compound & functional & remark & transition-state energy ETS for crossing the membrane, relative to the free gas [eV] & adsorption energy at the physisorption minimum (negative for binding) [eV] \\
\hline
one Ne atom on free-standing graphene with a trivacancy & r²SCAN+rVV10 & r2SCAN+rVV10 missed its lab check on the few such cases measured & 2.64 & -0.066 \\